HSE06 on r2SCAN geometries gives an O atom (bonded to 2 In and 2 Zn; 2.78 Å from the defect) at interstitial H (charge +1; as a hydroxyl; nearest metals Zn at 2.2 Å, In at 2.5 Å, In at 2.6 Å, Ga at 2.6 Å and In at 2.7 Å) in a-InGaZnO4 (remark: such values missed their lab check; a learned potential made the glass) a ¹⁷O quadrupolar coupling constant C_Q of -3.76 MHz.

LAK on r2SCAN geometries predicts that an O atom (bonded to 1 In and 2 Ga at 1.86 to 2.24 Å) in amorphous In-Ga-Zn oxide (In:Ga:Zn = 1:2:1) (defect-free, quenched sample 2) (remark: such values missed their lab check; a learned potential made the glass) has a ¹⁷O quadrupolar coupling constant C_Q of 4.32 MHz.

r2SCAN predicts that an O atom (bonded to 2 In and 2 Zn at 1.93 to 2.33 Å) in amorphous In-Ga-Zn oxide (In:Ga:Zn = 2:1:1) (defect-free, quenched sample 1) (remark: such values missed their lab check; a learned potential made the glass; the sign means little, as η is near 1) has a ¹⁷O quadrupolar coupling constant C_Q of 2.19 MHz and a quadrupolar asymmetry parameter ηQ of 0.90.

HSE06 on r2SCAN geometries predicts that an O atom (bonded to 4 In; 3.72 Å from the defect) (the lower in coupling of 2 such) at interstitial H (charge -1; as a hydroxyl; nearest metals In at 2.7 Å, In at 2.7 Å, Ga at 2.9 Å, In at 3.0 Å and In at 3.0 Å) in amorphous In-Ga oxide (In:Ga = 1:1) (remark: such values missed their lab check; a learned potential made the glass; metals trap two of the electrons, and in HSE06 such forms are almost never as stable as charge +1) has a ¹⁷O quadrupolar coupling constant C_Q of -1.88 MHz.